Simulation summary

| Crystal | Symmetry | System | Functional | Remark | Result |
|---|---|---|---|---|---|
| 2H-WSe₂ | P6₃/mmc, hexagonal | interstitial Cl (Clᵢ) | r²SCAN+rVV10 with HSE06 band edges | a lower state may be missing | highest stable charge 1 e; lowest stable charge -1 e |
| gas-phase ion-pair formation e⁻ + EtC≡CEt → CH3CHCCCH2CH3⁺ + H⁻ + e⁻ | - | parent molecule: 3-hexyne | CCSD(T)//ωB97X-D3(BJ) | not checked against measurements | thermochemical threshold energy at 0 K 10.25 eV |
| gaseous HfH | - | name: hafnium monohydride | ωB97X-D3(BJ) | - | Hirshfeld charge on the Hf atom 0.20 e; Hirshfeld charge on the H atom -0.20 e; Hirshfeld spin population on the Hf atom 1.01; Hirshfeld spin population on the H atom -0.01 |
| a-Si₃N₄ with 4.3 NH₂/nm² and 4.3 NH/nm² | - | reaction [C5H9O2]* + Ru(EtCp)2 → EtCp* + [C5H9O2]Ru(EtCp) (Ru(EtCp)2 = bis(ethylcyclopentadienyl)ruthenium) at a full inhibitor layer of pivalic acid (bound by tBuCOOH + NH2* → C5H9O2* + NH3; 3.4 per nm²), less one molecule per cell,, 10 Pa gas pressure, 1.16 nm² cell | transition-state theory on ωB97M-V//r²SCAN+rVV10 | not checked against measurements; from a constrained structure, not a true saddle; its edge-sharing tetrahedra may be unusually reactive; one patch of a glass that a learned potential made; the slab has a lower form; with estimated vibrations | log10 of the rate constant of the reaction from the adsorbed state in s⁻¹ (250 °C) -48.5 |